* Y6UO12 in #148: r2SCAN with spin–orbit coupling valence-band spin splitting Δv 0.00 meV, valence-band spin-splitting coefficient α 0.00 eV Å, spin-orbit-induced spin splitting in the conduction band 0.00 meV, spin-splitting coefficient αCB 0.00 eV Å
* Ba2Mg12Si7 in #147: r2SCAN with spin–orbit coupling valence-band spin splitting Δv 0.00 meV, valence-band spin-splitting coefficient α 0.00 eV Å, spin-orbit-induced spin splitting in the conduction band 0.00 meV, spin-splitting coefficient αCB 0.00 eV Å
* Na2InGaF6 in #146: r2SCAN with spin–orbit coupling valence-band spin splitting Δv 3 meV, spin-orbit-induced spin splitting in the conduction band 0.00 meV, spin-splitting coefficient αCB 0.06 eV Å
* C12H34Cl2N4O2P2Pt in #2: r2SCAN with spin–orbit coupling valence-band spin splitting Δv 0.00 meV, valence-band spin-splitting coefficient α 0.00 eV Å, spin-orbit-induced spin splitting in the conduction band 0.00 meV, spin-splitting coefficient αCB 0.00 eV Å